Computed values

| Formula | Symmetry | Case | Method | Remark | Result |
|---|---|---|---|---|---|
| wurtzite AlN | P63mc | Be on Al's site next to C on N's site, charge 0, atom: Al with 3 N at 1.87 to 1.92 Å and 1 C at 1.93 Å, 1.9 Å from the defect | DFT-r2SCAN | - | net Bader charge on Al in the ground state 2.37 e; shift in the QTAIM atomic charge of Al from its value in the defect-free crystal -0.03 e |
| amorphous phase of Ni48Al12C40 | - | melt-quenched, frozen ions | LDA + Kubo-Greenwood on PBEsol geometries | the same calculation in r2SCAN missed its lab check on glasses; some light atoms bonded to each other; not fully relaxed; a learned potential made the glass | residual electrical resistivity 230 μΩ-cm |
| polar orthorhombic (Pca21) HfO2 with Y on 6.25% of the cation sites and compensating vacancies on 1.56% of the O sites | - | clamped to the polar phase's (111) plane at +1% biaxial strain, in its own lowest orientation, one quasi-random Hf30Y2O63 cell | DFT-PBEsol | not checked against measurements | shortest pseudocubic lattice parameter 5.054 Å; bpc (apc ≤ bpc ≤ cpc) 5.091 Å; longest pseudocubic lattice constant 5.259 Å |
| amorphous HfO2 surface at a coverage of 6.7 OH per nm² | - | surface Hf atom (bonded to 6 O, and to N of the adsorbate; 3.2 Å below the adsorbate-free surface's top heavy atom) beside intact adsorbed tBuNH2, 0.84 nm⁻² coverage | r2SCAN ΔSCF on r2SCAN+rVV10 geometries | its lab check passed, but had no case like this; one small patch, and a learned potential made the glass; less sure for a transition metal in a compound | EB(Hf 4f7/2) − EB(substrate Hf 4f7/2) 0.21 eV; initial-state Hf 4f7/2 chemical shift referenced to the substrate signal 0.16 eV; final-state contribution to the Hf 4f7/2 core-level shift relative to the substrate peak 0.05 eV |
| single Si vacancy in the near-interface region of SiO2 on (111)-oriented Si | - | 0.9 Å inside Si, measured from interface 1, 1 O + 3 Si bonded | DFT-HSE06 | one site in one model; its rebonding leaves an atom further out short of a bond; a broken-symmetry spin state | d_min(Si–Si) across the vacancy, q = 0 2.53 Å; largest atomic Hirshfeld spin population, on Si, charge state 0 -0.46 μB |
| baddeleyite (ZrO2) | - | Pd-on-Zr substitution (Pd_Zr), charge -1, spin 1/2, about C1 symmetry, nucleus: O with 1 Pd at 2.14 Å and 3 Zr at 2.16 to 2.27 Å, 2.14 Å from the atom with the most spin | DD-PBE0 on HSE06 geometries | - | ¹⁷O A_iso -9.69 MHz; uniaxial hyperfine constant b of the oxygen-17 nucleus (A∥ = a + 2b) -3.24 MHz; oxygen-17 quadrupole coupling constant (QCC) -3.56 MHz; net unpaired spin inside the atomic Voronoi polyhedron 0.015 electrons |
| zinc-blende InP | F-43m | Pt on In's site, net spin 2 μB at charge +1 and 3 μB at charge 0 | DD-r2SCAN | the spin is unsure; such values missed their lab check | structural relaxation energy of the q = +1 state from the atomic positions of the q = 0 state 0.12 eV; Huang–Rhys factor in charge state +1, starting from the geometry of charge state 0 7.4; energy of the effective phonon mode at charge +1, 1D configuration coordinate for the +1/0 transition 13 meV; structural relaxation energy of the q = 0 state from the atomic positions of the q = +1 state 0.14 eV; Huang–Rhys factor in charge state 0, starting from the geometry of charge state +1 8.1; energy of the effective phonon mode at charge 0, 1D configuration coordinate for the +1/0 transition 15 meV |
| anatase TiO2 | I41/amd | Fe on Ti's site, net spin 4 μB at charge 0 and 5 μB at charge -1 | HISS | the host also self-traps holes; such barriers missed their lab check, and real ones can be far lower | Marcus hole-capture barrier, q = -1 0.00 eV |